First-principles data

[PBE+D3(BJ)] Bi6Te5Se (space group P3m1), -2% biaxial strain in the (0001) plane: strain-induced change in total energy = 5.553 meV/atom, average in-plane stress (tensile positive) = -1.377 GPa
[r²SCAN] PSb (space group R3m): mean atomic volume = 24 A^3/atom
[PBE] HfZr2CN2 (space group P-3m1, no. 164), in the HfNb2CN2 lattice: average DOS within approximately ±0.2 eV of the Fermi level = 0.267 states/eV per atom
[PBEsol] Ga3As2Sb (space group P3m1) (remark: doubtful): C13 = 30.23 GPa, C33 = 127.8 GPa, C44 = 33.49 GPa
[LDA] CaCdSi2O6 (space group C2/c, no. 15): average nearest-neighbor distance at the 6-coordinate Cd site = 2.246 angstrom
[CHGNet 0.3.0 (machine-learned potential)] SiGe5N8 (space group Pm, no. 6), +1.2% (001) biaxial strain: mean atomic volume = 13 A^3/atom
[r²SCAN] GdRuNiSi2 (space group I-4m2), +1.5% uniaxial strain along [001]: average DOS within approximately ±0.2 eV of the Fermi level = 0.425 states/eV per atom, near-EF spin polarization = 3.98 %, largest local spin magnetic moment μ_spin = 6.837 μ_B
[PBEsol] CdNiO2 (space group R-3m, no. 166) (remark: doubtful): average DOS within approximately ±0.2 eV of the Fermi level = 0.085 states/eV per atom, near-EF spin polarization = 39.42 %